Computed values

r²SCAN predicts that rhombohedral AgVO3 (R-3) has a m_e* of 4.00 mₑ.